First-principles data

[r2SCAN] CuVMoS₄ (P2₁/c): K0 = 95 GPa
[PBEsol] TaGaAs (P4/nmm): K0 = 157 GPa
[r2SCAN] Zn3N2 (Ia-3): K0 = 152 GPa
[r2SCAN] Ni₄ZnGa₃ (Cmmm): K0 = 174 GPa